DFT results

Mg4SeTe3 (P3m1), +0.5% biaxial strain in the (0001) plane
functional: TASK
theoretical minimum vertical band gap: 4.280 eV

Y2ScInN4 (yttrium scandium indium nitride) (I-4m2), +4.5% biaxial strain in the (001) plane
functional: r2SCAN+D3(BJ)
remark: doubtful
reciprocal of the direction-averaged inverse hole effective mass: 0.674 m_e

HfZr3AlN3 (hafnium zirconium aluminum nitride) (P-6m2)
functional: PET-OMAD-S (machine-learned potential)
single-crystal elastic constant C44: 125.9 GPa
Voigt-Reuss-Hill Poisson ratio ν_VRH: 0.238
polycrystalline longitudinal sound velocity: 6.429 km s⁻¹
transverse sound velocity vt of the polycrystalline aggregate: 3.770 km s⁻¹
Debye temperature (elastic): 518.7 K

CdHg2STe2 (P3m1)
functional: PBEsol
GH: 13.68 GPa
Hill-averaged Young's modulus: 37.29 GPa
single-crystal elastic constant C11: 67.29 GPa
single-crystal elastic constant C12: 35.08 GPa
single-crystal elastic constant C13: 31.78 GPa
single-crystal elastic constant C33: 75.69 GPa

NaMoO3 (sodium molybdenum oxide) (R-3c)
functional: LDA
cell volume per atom: 11 Å3/atom

HfSnO4 (hafnium tin oxide) (Cmmm), +0.8% biaxial strain in the (001) plane
functional: PBEsol
remark: without LO-TO splitting
top zone-centre optical mode: 748 cm⁻¹

ZrGeSi2O8 (C2), C2 order with 100% unlike pairs
functional: AM05
theoretical energy gap: 4.7 eV

W3ReO12 (tungsten rhenium oxide) (P4/mmm)
functional: WC
remark: doubtful: it includes the strain energy of another functional's geometry
formation energy: -2.0 eV/atom

In2GaAlS6 (indium gallium aluminum sulfide) (P-6m2)
functional: PBEsol
theoretical energy gap: 0.3 eV

Hg4ZnTe5 (mercury zinc telluride) (R3m)
functional: RPBE
remark: doubtful: it includes the strain energy of another functional's geometry
formation energy: -0.1 eV/atom

CsCl-type PdMg (Pm-3m)
functional: PBE
remark: doubtful
Fermi-surface average of vF: 6.214 10⁵ m/s

Al3In5O12 (aluminum indium oxide) (P1)
functional: PBE0@PBE
theoretical energy gap: 3.9 eV

zinc-blende aluminum monophosphide
functional: PBE
GH: 47.12 GPa
Hill-averaged Young's modulus: 118.8 GPa
single-crystal elastic constant C11: 125.7 GPa
single-crystal elastic constant C12: 61.26 GPa
single-crystal elastic constant C44: 60.82 GPa

AgScS2 (R3m)
functional: PBE
cell volume per atom: 21 Å3/atom

In6AlAs7 (indium aluminum arsenide) (Cm), -1.6% uniaxial strain along [100]
functional: PBEsol
strain energy Es: 1.060 meV per atom
applied uniaxial stress (σ > 0 for tension): -0.739 GPa

HfWO5 (hafnium tungsten oxide) (I4mm), at 20 GPa
functional: PBE+SOC
theoretical minimum vertical band gap: 1.522 eV